Calculated properties

Within mBEEF, the (100) facet of orthorhombic Al5 Ba1 Ni1 Pt1 (space group Imm2, orthorhombic) (thickness t = 10.3 Å) (remark: doubtful: it includes the strain energy of another functional's geometry) is found to have a γ_surf of 1.28 J m-2.
Within MACE-MPA-0 (machine-learned potential), the (010) facet of orthorhombic Co1 Ge1 Zr1 (space group Pnma, orthorhombic) (thickness t = 3.9 Å) is found to have a γ_surf of 1.85 J m-2.
Within PBEsol, the (10-11) facet of rhombohedral Al6 La2 Pt1 Si4 (space group R-3m, rhombohedral) (thickness t = 7.2 Å) is found to have a γ_surf of 1.26 J m-2.
The (110) facet of tetragonal Au3 Cu1 Hf2 (space group P4mm, tetragonal) (thickness t = 9.8 Å) was studied in HSE06 (remark: doubtful: it includes the strain energy of another functional's geometry), where its γ_surf equals 1.23 J m-2.
The (100) facet of monoclinic Ge2 S1 Te1 (space group P2₁/m, monoclinic) (thickness t = 17.3 Å) was studied in PBEsol (remark: doubtful: the cells may differ in a second way, such as a distortion that only some of them made, so their differences needn't come from the stated change), where its γ_surf equals 0.17 J m-2.
The (001) facet of monoclinic Au1 Rb1 S2 Se1 (space group C2/c, monoclinic) (thickness t = 13.7 Å) was studied in r2SCAN, where its γ_surf equals 0.12 J m-2.
Within PBEsol, the (111) facet of cubic Cl6 Re1 Tl2 (space group Fm-3m, cubic) (thickness t = 16.9 Å) (remark: not the ground state) is found to have a γ_surf of 0.05 J m-2.
The (100) facet of orthorhombic Au1 Ba1 (space group Pnma, orthorhombic) (thickness t = 12.4 Å) was studied in rMS-RPBEl (remark: doubtful: it includes the strain energy of another functional's geometry), where its γ_surf equals 0.47 J m-2.
Within PET-MAD-S 1.6 (machine-learned potential), the (11-20) facet of hexagonal C2 Hf4 In1 Zn1 (space group P-6m2, hexagonal) (thickness t = 6.5 Å) is found to have a γ_surf of 2.23 J m-2.
The (11-20) facet of rhombohedral Al3 In1 Sb4 (space group R3m, rhombohedral) (thickness t = 11.1 Å) was studied in N12 (remark: doubtful: it includes the strain energy of another functional's geometry), where its γ_surf equals 0.47 J m-2.
The (010) facet of monoclinic Cu2 Hf1 S3 (space group P2₁/m, monoclinic) (thickness t = 9.1 Å) was studied in optB88-vdW (remark: doubtful: it includes the strain energy of another functional's geometry), where its γ_surf equals 0.76 J m-2.
Within LDA, the (100) facet of orthorhombic O2 Pb1 (space group Pnnm, orthorhombic) (thickness t = 12.5 Å) is found to have a γ_surf of 1.11 J m-2.
Within PBEsol, the (100) facet of tetragonal Ca1 Ga2 In2 (space group I4/mmm, tetragonal) (thickness t = 4.6 Å) is found to have a γ_surf of 0.64 J m-2.
Within r2SCAN, the (110) facet of orthorhombic Mo1 Re1 S2 Te2 (space group Imm2, orthorhombic) (thickness t = 15.0 Å) is found to have a γ_surf of 0.46 J m-2.
Within PBEsol, the (11-20) surface of Fe3Co5 (space group P3m1) (4.9 Å film) is found to have a γ_surf of 2.87 J m-2.
The (001) facet of cubic Cl1 Tl1 (space group Fm-3m, cubic) (thickness t = 19.0 Å) was studied in r2SCAN, where its γ_surf equals 0.08 J m-2.
The (110) facet of cubic I1 Li1 (space group Fm-3m, cubic) (thickness t = 10.5 Å) was studied in r2SCAN, where its γ_surf equals 0.23 J m-2.
Within PBEsol, the (101) facet of tetragonal In1 Pt2 Sc3 (space group P4/mmm, tetragonal) (thickness t = 6.3 Å) is found to have a γ_surf of 1.60 J m-2.
Within WC, the (010) facet of monoclinic Be2 S1 Se4 Zn3 (space group Cm, monoclinic) (thickness t = 5.7 Å) (remark: doubtful: it includes the strain energy of another functional's geometry) is found to have a γ_surf of 0.60 J m-2.
The (010) surface of VWAsP (space group Pmn21) (17.1 Å film) was studied in PBEsol, where its γ_surf equals 2.23 J m-2.
The (010) facet of monoclinic Cd2 Te3 Zn1 (space group Cc, monoclinic) (thickness t = 20.2 Å) was studied in bond-order (force field), where its γ_surf equals 0.63 J m-2.
The (110) facet of monoclinic Ga1 O5 Sr1 W1 (space group C2/c, monoclinic) (thickness t = 10.3 Å) was studied in PET-MAD-S 1.6 (machine-learned potential), where its γ_surf equals 0.91 J m-2.
Within HISS+SOC, the (001) facet of monoclinic Ag1 Ba1 Sb1 Se3 (space group P2₁/m, monoclinic) (thickness t = 9.0 Å) (remark: doubtful: it includes the strain energy of another functional's geometry) is found to have a γ_surf of 0.27 J m-2.
The (101) facet of ThCr2Si2-type BaRh₂As₂ (space group I4/mmm, tetragonal) (thickness t = 7.7 Å) was studied in WC (remark: doubtful: it includes the strain energy of another functional's geometry), where its γ_surf equals 1.01 J m-2.
Within PET-OMat-S (machine-learned potential), the (001) facet of orthorhombic In2 Ni1 Y1 (space group Cmcm, orthorhombic) (thickness t = 7.3 Å) is found to have a γ_surf of 1.14 J m-2.
Within r2SCAN, the (100) facet of monoclinic Ni5 Pd7 (space group C2/m, monoclinic) (thickness t = 10.9 Å) is found to have a γ_surf of 1.76 J m-2.
The (110) facet of monoclinic Gd2 Ge2 O7 (space group C2/m, monoclinic) (thickness t = 5.5 Å) was studied in PBEsol, where its γ_surf equals 1.00 J m-2.
The (100) surface of TlFeS2 (space group C2/m) (15.1 Å film) was studied in MACE-MPA-0 (machine-learned potential) (remark: not the ground state), where its γ_surf equals 0.10 J m-2.
Within vdW-DF2, the (110) facet of tetragonal Ti8 Zn1 (space group I4/mmm, tetragonal) (thickness t = 12.2 Å) (remark: doubtful: it includes the strain energy of another functional's geometry) is found to have a γ_surf of 1.69 J m-2.
Within PET-OMAD-S (machine-learned potential), the (110) facet of tetragonal Al1 Mo1 N3 Zr1 (space group I4mm, tetragonal) (thickness t = 8.6 Å) is found to have a γ_surf of 1.17 J m-2.
Within LDA, the (100) surface of AgZn2BO4 (space group I-42m) (7.1 Å film) (remark: doubtful: it includes the strain energy of another functional's geometry) is found to have a γ_surf of 1.83 J m-2.
Within r2SCAN, the (010) facet of monoclinic P6 Sc5 Zr1 (space group C2/m, monoclinic) (thickness t = 5.6 Å) is found to have a γ_surf of 1.72 J m-2.